First-principles data

tetragonal PdCuIn4 (No. 97); r2SCAN+SOC (remark: doubtful); mean density of states in a window of roughly ±0.2 eV centred on E_F: 0.367 states/eV per atom
Hf3Zr2C5 (I4/mmm), (110) surface, 6.9 Å film; r2SCAN+SOC; mean density of states in a window of roughly ±0.2 eV centred on E_F: 0.147 states/eV per atom
C1b MnRhSb; WC; mean density of states in a window of roughly ±0.2 eV centred on E_F: 0.669 states/eV per atom; avg. Fermi velocity v_F: 4.271 10⁵ m/s; spin polarization near the Fermi level: 14.82 %; largest atomic spin magnetic moment: 3.471 μ_B
Nb4Ni (Fmmm), (010) surface, 4.3 Å film; SOGGA; mean density of states in a window of roughly ±0.2 eV centred on E_F: 1.327 states/eV per atom
monoclinic TaSnSe4 (No. 12), isolated sheet, 2 layers; rVV10; mean density of states in a window of roughly ±0.2 eV centred on E_F: 0.428 states/eV per atom
(100) triclinic Ag7Al3 surface (No. 2), 7.8 Å film; LDA (remark: doubtful); mean density of states in a window of roughly ±0.2 eV centred on E_F: 0.285 states/eV per atom
(11-20) hexagonal YHfPt4Ga2 surface (No. 187), 4.3 Å film; HISS (remark: doubtful); mean density of states in a window of roughly ±0.2 eV centred on E_F: 0.391 states/eV per atom
(010) monoclinic Bi3TeSe3 surface (No. 11), 4.0 Å film; r2SCAN; mean density of states in a window of roughly ±0.2 eV centred on E_F: 0.192 states/eV per atom
hexagonal NbRu3 (No. 194); HSEsol; mean density of states in a window of roughly ±0.2 eV centred on E_F: 0.901 states/eV per atom
(010) monoclinic Ca2RuSi2 surface (No. 12), 6.4 Å film; HSE06; mean density of states in a window of roughly ±0.2 eV centred on E_F: 0.229 states/eV per atom
La3PdSn3Ge2 (P-62m); r2SCAN+SOC; mean density of states in a window of roughly ±0.2 eV centred on E_F: 0.531 states/eV per atom
(110) tetragonal WRhPt surface (No. 107), 7.8 Å film; LDA; mean density of states in a window of roughly ±0.2 eV centred on E_F: 0.996 states/eV per atom
(110) tetragonal Mg5La2Y surface (No. 139), 10.3 Å film; HSE06; mean density of states in a window of roughly ±0.2 eV centred on E_F: 0.659 states/eV per atom
Mg3PtPd (Cmcm), (001) surface, 9.1 Å film; r2SCAN; mean density of states in a window of roughly ±0.2 eV centred on E_F: 0.364 states/eV per atom
(110) tetragonal Y2ZnIn surface (No. 123), 5.1 Å film; r2SCAN+SOC (remark: doubtful); mean density of states in a window of roughly ±0.2 eV centred on E_F: 1.142 states/eV per atom
Y2Pt6Si (R-3m); HSE06; mean density of states in a window of roughly ±0.2 eV centred on E_F: 0.253 states/eV per atom